Q: What does r2SCAN on HSE06 geometries give for C on B's site next to interstitial H in BN (space group F-43m) (charge +1, spin 1/2, about C3v symmetry, nucleus: B with 4 N at 1.53 to 1.57 Å, 3.0 Å from the atom with the most spin, mean of 3 alike) (remark: in a test radical the isotropic part was over 25% off the all-electron value)?
A: The isotropic ¹¹B hyperfine coupling a is -7.04 MHz and the axial ¹¹B hyperfine coupling b (A∥ = a + 2b) is 1.11 MHz.